Computed values

compound; space group; case; functional; remark; result
orthorhombic PPd4Si; Fddd; Pb dopant on a Si site, 1 in 4; vdW-DF-cx; doubtful: it includes the strain energy of another functional's geometry; energy of substitution 1.95 eV
monoclinic Cu2Ga2MgSr; C2/m; Ca dopant on a Mg site, 1 in 4; r2SCAN; -; energy of substitution 0.43 eV
orthorhombic Ge2Sn; Imma; -; OFR2; -; N(E) within ~0.2 eV of E_F 0.067 states/eV per atom
tetragonal Al2CoLaMg; P4/mmm; Ni dopant on a Co site, 1 in 8; BEEF-vdW; doubtful: it includes the strain energy of another functional's geometry; energy of substitution -0.05 eV